Q: What does BLYP give for intermetallic WMo3 (P2/m) (uniaxially strained by -0.75% along [001])?
A: The density of states within about 0.2 eV of the Fermi level is 0.625 states/eV per atom and the mean Fermi velocity is 7.050 10⁵ m/s.

Q: What does SCAN+rVV10 give for CuKCs4O2Se (P4/mmm)?
A: The formation energy is -1.23 eV per atom.